InAl3P4 [P-43m, #215], interstitial potassium (K_i), atomically ordered alloy by r2SCAN meta-GGA -> Q_Bader(K), q = +1 0.59 e
zinc-blende BP, interstitial potassium (K_i) by r2SCAN meta-GGA -> Q_Bader(K), q = +1 0.61 e
YAl3N4 [Cm, #8], interstitial potassium (K_i), atomically ordered alloy by r2SCAN meta-GGA -> Q_Bader(K), q = +1 0.66 e